{"compound": "K2FeCl2F2", "space_group": "C2/m", "method": "r²SCAN+U", "magnetization M [μB/atom]": 0.57}
{"compound": "monoclinic Rb2Sc2US6", "space_group": "C2/m", "method": "r²SCAN+rVV10", "me* along a [m_0]": 12, "b-axis electron effective mass [m_0]": 18}